Simulation summary

Sr-doped monoclinic ZrO2 (P21/c) with Sr on 3.12% of cation sites and charge-compensating vacancies on 1.56% of O sites, in-plane lattice fixed to the polar phase's (111) plane at +2% biaxial strain, most stable orientation of this phase, one Zr31SrO63 special quasirandom structure
functional: r2SCAN+rVV10
remark: not checked against measurements
mean static permittivity (at fixed strain): 21.3
static permittivity normal to the film (at fixed strain, with its long axis at about 55° to the film's normal, its twofold axis at about 55° to the film's normal and the normal within its obtuse angle): 22.3
mean optical permittivity: 4.97
lowest principal static permittivity (at fixed strain): 18.3
middle principal static permittivity (at fixed strain): 22.3
highest principal static permittivity (at fixed strain): 23.1

hydroxylated cubic bixbyite In2O3(111) (3.4 bridging OH/nm²), C atom (in C9H24HfN3; bonded to 3 H and N; C-N 1.46 Å; one of 2 alike) of the adsorbed product of the step O-H* + Hf(NEtMe)4 → O-Hf(NEtMe)3* + HNEtMe, at a coverage of 0.56/nm²
functional: HSE06 ΔSCF on r2SCAN+rVV10 geometries
remark: not checked against measurements; the product may have lower forms
core-level C 1s binding-energy shift (relative to C bonded to 3 H and N in gaseous Hf(NEtMe)4): -1.03 eV